Simulation summary

AgMg2InSe4 [Cm, monoclinic], (001)-oriented surface, outermost layer Se, subsurface Mg, from the bulk band edges by HSE06 -> electron affinity 5.54 eV
Nb2Ga0.25Sn0.75C [P63/mmc, hexagonal], random alloy by r2SCAN -> ΔE_mix 1.4 meV/atom, interaction parameter of mixing Ω_mix 0.031 eV per shared site, mass density 8.13 g/cm³, (V − V_Vegard)/V_Vegard 0.0 %
Ba6Te3SeS2 [C2/m, monoclinic], Ba-site vacancy, Wyckoff 8j, (x, y, z) = (0.25, 0.33, 0.73), defect E_f minimized over growth conditions by r2SCAN+rVV10 with HSE06 band edges -> formation energy at the VBM for charge state -2 3.68 eV
CdZn4S5 [P3m1, trigonal], (10-10)-oriented surface, outermost layer Cd2Zn3S5, subsurface Zn5S5, from the bulk band edges by r2SCAN -> electron affinity 3.87 eV
NaCl-type yttrium monoarsenide, dilute Si solute by r2SCAN (remark: it replaces As; with a chemical potential of -3.63 eV for the replaced atom) -> ΔH_sol (elemental solute reference) -0.95 eV
K2Y4Cu4Se9 [C2/m, monoclinic], (100)-oriented surface, outermost layer half a layer of Se, subsurface K, from the bulk band edges by HSE06 -> electron affinity 3.12 eV
YScO2Se [P21/m, monoclinic], N incorporated on the O sublattice, on the 2e position, fractional coordinates 0.97, 0.25, 0.1 by DD-RSH-CAM -> (1+/1-) defect level above the top of the valence band 0.90 eV, (1+/1-) defect level below the bottom of the conduction band 2.93 eV
C [Fd-3m], N on C's site next to Sn on C's site by r2SCAN -> lowest calculated energy vs. the NN pair (charge +1, separation 2.52 Å) 1.65 eV, lowest calculated energy vs. the NN pair (charge +1, separation 2.95 Å) 1.62 eV, lowest calculated energy vs. the NN pair (charge +1, separation 3.56 Å) 1.63 eV